Computed values

4H-SiC, Al_Si-F_i pair, h configuration on the Si sublattice, M(q = -1) = 1 μ_B, M(q = -2) = 0 μ_B | HSE06 hybrid DFT (remark: one charge is never the lowest (negative U); the pair isn't bound at some charges) | (-1/-2) defect level above the top of the valence band 1.09 eV | (-1/-2) defect level below the bottom of the conduction band 2.05 eV
rutile MgF2 (space group P42/mnm), interstitial W | DD-RSH-CAM (remark: a lower state may be missing; spin-orbit coupling matters here, and is left out; less sure for a partly filled d or f shell; the host's gap may be too wide; this method missed its lab check) | (+4/+3) defect level above the top of the valence band 5.30 eV | (+4/+3) defect level below the bottom of the conduction band 8.91 eV | (+1/-1) defect level above the top of the valence band 11.01 eV | (+1/-1) defect level below the bottom of the conduction band 3.20 eV | (-1/-2) defect level above the top of the valence band 13.16 eV | (-1/-2) defect level below the bottom of the conduction band 1.05 eV
BN (space group No. 216), O_N-Si_B pair, minimum-energy configuration at every charge state | HSE06 hybrid DFT (remark: the pair may not be bound; not checked against measurements) | (+2/0) defect level above the top of the valence band 3.95 eV | pressure dependence of the (+2/0) level above E_V, d(E_T − E_V)/dP 4 meV/GPa | pressure dependence of the (+2/0) level depth below E_C, d(E_C − E_T)/dP -1 meV/GPa
sphalerite-type CdTe, W_Cd center | DD-RSH-CAM (remark: spin-orbit coupling matters here, and is left out; less sure for a partly filled d or f shell) | (+2/+1) defect level above the top of the valence band 0.80 eV | (+2/+1) defect level below the bottom of the conduction band 1.17 eV
baddeleyite-type HfO2, N_O-V_O pair, first O site 4-coordinate by Hf, mean 2.20 Å, second O site 4-coordinate by Hf, mean 2.20 Å, spin-only moments 0 μB (charge -1) and 1 μB (charge -2), charge -2 in a higher-lying local minimum | HISS (remark: the pair isn't bound at some charges; this method missed its lab check) | (-1/-2) defect level above the top of the valence band 6.39 eV | (-1/-2) defect level below the bottom of the conduction band 0.19 eV
additional titanium atom in the amorphous HfO2 matrix, energetically preferred site of each cell, arithmetic mean over cells | r2SCAN+rVV10 on r2SCAN geometries (remark: not checked against measurements; a learned potential made the glass; an electronic state is unsure) | (+3/+2) defect level above the top of the valence band 2.99 eV
diamond (C), B_C-Sn_C pair, minimum-energy configuration at every charge state | DD-r2SCAN | (+1/0) defect level above the top of the valence band 1.34 eV | pressure dependence of the (+1/0) level above E_V, d(E_T − E_V)/dP 5 meV/GPa | pressure dependence of the (+1/0) level depth below E_C, d(E_C − E_T)/dP 0 meV/GPa
cubic GaAs, Sb_Ga center, M_tot = 1 μ_B at q = +1, M_tot = 0 μ_B at q = 0 | HSE06 hybrid DFT | (+1/0) defect level above the top of the valence band 1.11 eV | (+1/0) defect level below the bottom of the conduction band 0.24 eV
1T-HfS2 (space group P-3m1), Ag on Hf's site | HSE06 hybrid DFT (remark: less sure for a partly filled d or f shell; a lower state may be missing) | (-1/-2) defect level above the top of the valence band 0.91 eV | (-1/-2) defect level below the bottom of the conduction band 0.96 eV | (-2/-3) defect level above the top of the valence band 1.53 eV | (-2/-3) defect level below the bottom of the conduction band 0.33 eV
hafnon (HfSiO4), Pb_Hf center | DD-RSH-CAM (remark: spin-orbit coupling matters here, and is left out; a charge may not be stable) | (0/-1) defect level above the top of the valence band 4.70 eV | (0/-1) defect level below the bottom of the conduction band 4.19 eV | (-1/-2) defect level above the top of the valence band 4.73 eV | (-1/-2) defect level below the bottom of the conduction band 4.17 eV
ScAl7N8 (space group No. 8), Ar_i center, alloy with an ordered atomic arrangement | r2SCAN with HSE06 band edges (remark: the carriers may be the host's own; a lower state may be missing; a charge may not be stable; the host's gap may be too narrow; not converged with the cell's size) | (+1/0) defect level above the top of the valence band 1.93 eV | (+1/0) defect level below the bottom of the conduction band 3.42 eV
quartz (SiO2) (space group No. 154), P_Si-V_Si pair, M_tot = 2 μ_B at q = +1, M_tot = 1 μ_B at q = 0 | HSE06 hybrid DFT | (+1/0) defect level above the top of the valence band 2.49 eV | (+1/0) defect level below the bottom of the conduction band 5.33 eV
diamond cubic Si (space group Fd-3m), Te on Si's site next to interstitial O, net spin 1 μB at charge +1 and 0 μB at charge 0 | r2SCAN meta-GGA (remark: depends on the cell's size; this method missed its lab check) | (+1/0) defect level above the top of the valence band 0.69 eV | (+1/0) defect level below the bottom of the conduction band 0.08 eV
rutile TiO2 (space group No. 136), Ir_Ti center, M_tot = 2 μ_B at q = +1, M_tot = 1 μ_B at q = 0 | HISS (remark: depends on the cell's size; this method missed its lab check) | (+1/0) defect level above the top of the valence band 1.87 eV | (+1/0) defect level below the bottom of the conduction band 2.29 eV
monoclinic Ga2O3, Li_Ga-S_O pair, minimum-energy configuration at every charge state | DD-r2SCAN (remark: its two charges lie on unlike sites or axes; not checked against measurements) | (+2/0) defect level above the top of the valence band 3.09 eV | pressure dependence of the (+2/0) level above E_V, d(E_T − E_V)/dP -15 meV/GPa | pressure dependence of the (+2/0) level depth below E_C, d(E_C − E_T)/dP 60 meV/GPa
β-Si3N4, Mg_Si-Si_N pair, 3-fold Si-coordinated N site, mean distance 1.74 Å, total magnetic moment 1 μB for q = -2 and 0 μB for q = -3 | HSE06 hybrid DFT (remark: the pair isn't bound at some charges) | (-2/-3) defect level above the top of the valence band 4.27 eV | (-2/-3) defect level below the bottom of the conduction band 1.49 eV
Ir-atom interstitial in amorphous SiCN:H film material with hydrogen concentration of 21 at.%, energetically preferred site of each cell, arithmetic mean over cells | PBEsol on r2SCAN geometries (remark: not checked against measurements; the glass is a bond-switching model; the guest binds to a flaw of the glass in some cells; a charge between them is left out, as it didn't stay on the guest) | (+1/-1) defect level above the top of the valence band 1.66 eV
tetragonal SrTiO3, Re_Ti center, M_tot = 1 μ_B at q = +2, M_tot = 2 μ_B at q = +1 | DD-r2SCAN (remark: depends on the cell's size; may include a distortion of the host itself) | (+2/+1) defect level above the top of the valence band 2.45 eV | (+2/+1) defect level below the bottom of the conduction band 1.30 eV
GaAl3P4 (space group No. 215), Zn_Al center, alloy with an ordered atomic arrangement | HSE06 + a hydrogenic model with r2SCAN's band mass (remark: not converged with the cell's size; not checked against measurements) | (0/-1) defect level above the top of the valence band 0.12 eV | (0/-1) defect level below the bottom of the conduction band 2.19 eV
HfZrO4 (space group Cmmm), interstitial Ar | r2SCAN with HSE06 band edges (remark: the carriers may be the host's own; a lower state may be missing; the guest may have taken a host atom's site; the host's gap may be too narrow; the carriers probably lie mostly on the host's atoms) | (+2/0) defect level above the top of the valence band 1.66 eV | (+2/0) defect level below the bottom of the conduction band 3.64 eV
Si2CN4 (space group No. 41), Mn_Si center | HSE06 hybrid DFT (remark: less sure for a partly filled d or f shell; the host's gap may be too narrow; this method missed its lab check) | (+1/0) defect level above the top of the valence band 0.69 eV | (+1/0) defect level below the bottom of the conduction band 5.10 eV | (0/-1) defect level above the top of the valence band 1.71 eV | (0/-1) defect level below the bottom of the conduction band 4.07 eV | (-1/-2) defect level above the top of the valence band 3.03 eV | (-1/-2) defect level below the bottom of the conduction band 2.75 eV
sphalerite ZnTe, B_Te center | r2SCAN+rVV10 with HSE06 band edges (remark: spin-orbit coupling matters here, and is left out; a charge may not be stable) | (+1/0) defect level above the top of the valence band 0.04 eV | (+1/0) defect level below the bottom of the conduction band 2.28 eV
wurtzite AlN (space group P63mc), Zn on Al's site next to a vacancy of Al, in its lowest form at each charge | HSE06 hybrid DFT (remark: the spin is unsure; its two charges lie on unlike sites or axes; not checked against measurements) | (0/-1) defect level above the top of the valence band 1.52 eV | pressure dependence of the (0/-1) level above E_V, d(E_T − E_V)/dP -11 meV/GPa | pressure dependence of the (0/-1) level depth below E_C, d(E_C − E_T)/dP 55 meV/GPa
Ge4SeS3 (space group No. 2), Ta_Ge center, chemically ordered alloy, 2i site, 3 S neighbors, mean bond length 2.44 Å | r2SCAN+rVV10 with HSE06 band edges (remark: spin-orbit coupling matters here, and is left out; less sure for a partly filled d or f shell) | (+2/+1) defect level above the top of the valence band 0.39 eV | (+2/+1) defect level below the bottom of the conduction band 1.23 eV | (+1/0) defect level above the top of the valence band 0.70 eV | (+1/0) defect level below the bottom of the conduction band 0.92 eV | (0/-1) defect level above the top of the valence band 1.03 eV | (0/-1) defect level below the bottom of the conduction band 0.58 eV